DFT results

formula & symmetry & case & theory & remark & result \\
\hline
bilayer PbCl$_2$ in the CdI$_2$ structure, parallel, AbC AbC stacked & - & sites lettered from the bottom, anions in capitals & rev-vdW-DF2 & not checked against measurements & vertical separation between the closest atomic planes of neighboring layers 2.718 Å; rigid-layer shear mode frequency 16.1 cm-1; layer-breathing mode (LBM) frequency for rigid layers 24.6 cm-1 \\
InAl3As4 & P-43m & interstitial Ta, an ordered alloy, with the pure elements as reservoirs & HSE06 & a lower state may be missing; a hybrid suits this metal reservoir poorly; not checked against measurements & midgap formation energy 3.72 eV; equilibrium charge state for a mid-gap Fermi level 2 e; charge-state +2 formation energy (E$_F$ at the VB maximum) 1.57 eV; charge-state +1 formation energy (E$_F$ at the VB maximum) 2.70 eV; charge-state 0 formation energy (E$_F$ at the VB maximum) 4.28 eV; charge-state -1 formation energy (E$_F$ at the VB maximum) 6.34 eV \\
InGaZnO$_4$:La (R3m) at a doping concentration of 7.7×10²⁰ cm⁻³ (6.25% of Zn replaced) & - & crystal with Ga and Zn in separate layers, periodic array of neutral dopants, at the undoped r2SCAN lattice, no spin-orbit coupling & LAK on r²SCAN geometries & the same calculation in HSE06 missed its lab check & cc component of the optical mass tensor for undoped host bands rigidly filled to the same electron density 0.400 mₑ; optical mass tensor component normal to c for undoped host bands rigidly filled to the same electron density 0.391 mₑ \\
tausonite (strontium titanate) & - & As-on-O substitution (AsO), in the growth that favours it most, with chemical potentials relative to the elements of -0.14 eV for As and -4.27 eV for O & r²SCAN with HSE06 band edges & an unsure finite-size correction; not checked against measurements & charge-state +7 formation energy (E$_F$ at the VB maximum) -8.52 eV \\
aqueous cleavage of the Si-N bond of Si(NHSiH$_3$)$_2$F-NHSiH$_3$ (a cluster model of silicon nitride) by acetic acid & - & 3 further explicit waters, etchant at 1 mol/L, associative path & r²SCAN-D4/SMD//B3LYP-D4 & this method missed its lab check; ωB97M-V's Si-N barriers are far below those from measured etch rates & ΔG‡(25 °C, largest rise from reactants or any earlier minimum) 50.8 kJ mol⁻¹; log10 of the reaction rate per bond in 1/s from the Eyring equation at 25 °C with 1 M etchant 3.9 \\
Hf(NEtMe)4 adsorbed on fluorinated bixbyite In2O3(111), with 3.4 bridging F per nm² & - & coverage 0.56 per nm², intact & r²SCAN+rVV10 & a bond of the surface opens & deformation energy of the surface 1.42 eV; distortion energy of the adsorbate, E$_{dist}$,ads 2.21 eV; adsorbate-surface interaction energy relative to the deformed fragments -6.55 eV; nonlocal dispersion component of E$_{ads}$ -1.16 eV \\
2H-aluminum nitride & - & Zr–Be complex (ZrAl–BeAl), charge +1, spin 1/2, about C1 symmetry & PBEsol on HSE06 geometries & - & integrated spin density summed over all Al sites 0.02 electrons; integrated spin density summed over all Be sites 0.01 electrons; integrated spin density summed over all N sites 0.97 electrons; integrated spin density summed over all Zr sites 0.00 electrons \\
one Sr atom on a free-standing 1H-MoSe$_2$ sheet with an isolated Mo vacancy & - & where it lands, in a periodic sheet of 80 atoms & HSE06+rVV10 on r²SCAN+rVV10 geometries & - & HOMO energy referenced to vacuum at the atom-bearing face -4.56 eV; LUMO energy relative to the vacuum level on the atom's side -3.77 eV \\